gaseous BH(iPr)2⁺ (doublet, cation of: diisopropylborane) was studied in ωB97X-D3(BJ), where its B–H interatomic distance (central atom to ligand) equals 1.185 angstrom, its shortest center-to-ligand B-C distance equals 1.608 angstrom, its maximum centre-to-ligand B–C distance equals 1.621 angstrom, its C–B–C angle equals 110 °, its smallest carbon–boron–hydrogen angle equals 125 ° and its maximum bond angle θ(C-B-H) equals 126 °.